PET-OMAD-S (machine-learned potential) run on As3GaIn4N2 (Cm) finished: shear modulus (Hill average) = 29.62 GPa, Young's modulus (Hill average) = 77.80 GPa, Poisson's ratio (Hill average) = 0.313, Vickers hardness (empirical estimate) = 4.473 GPa, longitudinal speed of sound in a polycrystal = 4.192 km/s, transverse speed of sound in a polycrystal = 2.187 km/s
PBEsol run on Li2UO3 (C2/m) finished: magnetic moment = 0.33 μB per atom